Computed values

Compound; Symmetry; Case; Theory; Remark; Work function Φ [eV]
LaZn2In; -; (001)-cut slab, about 8 Å thick, orientation given in the ordered crystal's axes, with cadmium in place of the outermost indium; LDA; -; 3.8
Ti2MnTe6; -; nanosheet; HSE06; doubtful; 4.7
Ta4AlGe (100); I422, No. 97; film 6.2 angstroms in thickness; r²SCAN+D3(BJ); -; 3.8
SrLa2Cu6 (10-10); P6/mmm, No. 191; film 6.4 angstroms in thickness; BEEF-vdW; -; 3.5
Mg4PtCu; I422; (100) surface, 12.8 Å film; PBEsol; -; 3.4
MgIrGe (100); P4/nmm, No. 129; film 12.2 angstroms in thickness; HSE03; -; 4.3
Rh3Al4 (0001); R-3m, No. 166; film 13.4 angstroms in thickness; HISS; -; 4.4
CaTaN2 (10-10); R-3m, No. 166; film 9.1 angstroms in thickness; HISS+SOC; -; 3.9
SrPdSb; P-6m2; (11-20) surface, 6.8 Å film; r²SCAN+D3(BJ)-ATM+SOC; -; 3.8
Heusler ScCu2Ga; Fm-3m; (110) surface, 4.3 Å film; HISS; -; 3.7
CePtSi; I41md; (100) surface, 10.2 Å film; r2SCAN; -; 3.6
Sb2AsS2; -; neutral Sb vacancy (3-fold site) in a sheet, 30-atom cell; GAM; doubtful; 4.3
ZrTa2NbN4 (11-20); P-6m2, No. 187; film 6.0 angstroms in thickness; r2SCAN; -; 3.9
Ag4Sn2Se5 (10-11); R-3m, No. 166; film 7.2 angstroms in thickness; SCAN+rVV10; -; 5.3
Sc5MnCu4; P4/mmm; (110) surface, 6.7 Å film; HISS; -; 3.4
MgLaCu2Ga2 (11-20); P-3m1, No. 164; film 8.5 angstroms in thickness; SG4; -; 3.7